Simulation summary

r2SCAN+rVV10//rev-vdW-DF2 predicts that decomposition of adsorbed RuH2(PF3) to adsorbed RuH2 and adsorbed PF3 on Al/Ru-terminated RuAl(110) (remark: the same calculation in rev-vdW-DF2 missed its lab check; a ligand is bound by another atom than usual; the saddle has no imaginary mode on a rigid slab; the energy of spin polarization is rev-vdW-DF2's; the slab's lower magnetic state isn't used) has an E_a from the adsorbed reactant of 0.19 eV. optB88-vdW//rev-vdW-DF2 gives the reaction N2H4* → 2 NH2* on Ru(0001) precovered with 1.3 hfac per nm² (1.59 nm² cell, hfac: hexafluoroacetylacetonate) (remark: the same calculation in rev-vdW-DF2 missed its lab check on clean surfaces' barriers) an E_a from the adsorbed reactant of 0.53 eV and an E_a,rev (from separately adsorbed products) of 1.56 eV. RPBE//rev-vdW-DF2 gives the surface reaction SiOC(CH3)(CHC(CH3)(O))(ads) → acac(ads) + Si(ads) on Ir(100) (acac: acetylacetonate) (remark: the barrier may be too low, as DFT didn't follow the whole path) an E_a from the adsorbed reactant of 0.69 eV. optB88-vdW//rev-vdW-DF2 predicts that the reaction Co(acac)3* → Co(acac)2* + acac* on Co/Si-terminated CoSi(100) precovered with 14.1 Si per nm² (1.56 nm² cell, acac: acetylacetonate) (remark: the same calculation in rev-vdW-DF2 missed its lab check on clean surfaces' barriers; the surface itself rearranges) has an E_a from the adsorbed reactant of 0.16 eV. RPBE//rev-vdW-DF2 predicts that the reaction SiH3CH3* → CH3* + SiH3* on Si-terminated TaSi2(10-12) precovered with 17.7 Ta per nm² (1.53 nm² cell) (remark: it may split as it lands; the layer has a lower arrangement that the search missed; the barrier may be too high, as the path starts above the reactants' lowest state) has an E_a from the adsorbed reactant of 0.90 eV. rev-vdW-DF2 gives the reaction cyclo[CCCCHCH]* → CCHCHCC* on Al-terminated D023-ZrAl3(110) (remark: this method missed its lab check) an E_a from the adsorbed reactant of 0.92 eV. rev-vdW-DF2 predicts that the reaction iPr-dad* → CH3CH(CH3)NCHCH* + CH3CH(CH3)N* on Ni/Si-terminated NiSi(010) (axes b < a < c) (iPr-dad: 1,4-diisopropyl-1,4-diazabutadiene) (remark: this method missed its lab check) has an E_a from the adsorbed reactant of 0.64 eV and a TS energy vs. gas-phase reactant of -2.63 eV. optB88-vdW//rev-vdW-DF2 predicts that bond cleavage in adsorbed SiHI2 yielding SiI2* + H* on the Mo/Si termination of tetragonal MoSi2(110) (remark: the same calculation in rev-vdW-DF2 missed its lab check) has an E_a from the adsorbed reactant of 0.92 eV. optB88-vdW//rev-vdW-DF2 gives the HI* → H* + I* step on Si-terminated Mo3Si(110) carrying a preadsorbed iodine density of 6.7 per nm² (1.35 nm² cell) (remark: the same calculation in rev-vdW-DF2 missed its lab check on clean surfaces' barriers) an E_a from the adsorbed reactant of 0.45 eV and an E_a,rev (from separately adsorbed products) of 0.57 eV. optB88-vdW//rev-vdW-DF2 gives the reaction Co(acac)2* → Co(acac)* + acac* on Si-terminated CoSi2(111) precovered with 8.1 H per nm² (1.49 nm² cell, acac: acetylacetonate) (remark: the same calculation in rev-vdW-DF2 missed its lab check on clean surfaces' barriers; the layer has a lower arrangement that the search missed; DFT didn't follow the whole path) an E_a from the adsorbed reactant of 0.77 eV, a TS energy vs. gas-phase reactant of -1.49 eV and a change in transition-state energy from the clean surface, with both energies relative to the gas of -0.15 eV. rev-vdW-DF2 gives ligand dissociation Al(acac)(CH3)2* → Al(acac)(CH3)* + CH3* on the Mo(111) surface (acac: acetylacetonate) (remark: this method missed its lab check) an E_a from the adsorbed reactant of 0.67 eV and a TS energy vs. gas-phase reactant of -2.76 eV. optB88-vdW//rev-vdW-DF2 gives SiBr(CH3)3* → SiBr(CH3)2* + CH3* on W(110) (remark: the same calculation in rev-vdW-DF2 missed its lab check; only an estimate, as no saddle converged; further bonds break past the saddle; the top lies below the separated reactants or products) an E_a from the adsorbed reactant of 0.59 eV and a TS energy vs. gas-phase reactant of -0.25 eV.